Formula, Symmetry, Theory, Calculated lowest direct bandgap [eV], Theoretical density [g/cm³]
Bi2MgS4, R-3m, HSE06+D3, 1.63, 6.00